h-boron nitride in P6_3/mmc, #194, V_B, at the measured lattice, charge -1, spin 1, about D3h symmetry, nucleus: B with 3 N at 1.43 to 1.45 Å, 3.81 Å from the atom with the most spin, mean of 3 alike
functional: PBEsol on HSE06 geometries
¹¹B isotropic HFCC: -0.60 MHz
axial part b of the boron-11 hyperfine tensor (where A∥ = a + 2b): 0.29 MHz
¹¹B quadrupolar coupling constant CQ: 3.42 MHz
Voronoi atomic spin population ρ: -0.002 electrons